Crystal & Space group & Case & Theory & Remark & Result \\
\hline
Mn2As & - & (110) film, about 8 Å thick & optPBE-vdW & doubtful & density of states within about 0.2 eV of the Fermi level 0.701 states/eV per atom; spin polarisation near the Fermi level 41.43 %; largest spin moment on one atom 2.822 μB \\
SrMg$_2$PtIn (100) & I4mm & film thickness 6.6 Å & GGA-PBEsol & - & density of states within about 0.2 eV of the Fermi level 0.597 states/eV per atom \\